Simulation summary

At the GGA-PBEsol level, S substituting for Co at the Σ9 (221)[1-10] symmetric tilt grain boundary in fluorite CoSi2 (one solute atom per 1.27 nm²) (remark: not checked against measurements) shows a ΔE_seg for the lowest-energy segregation site, bulk CoSi2 substitutional reference (negative = attractive) of 0.07 eV.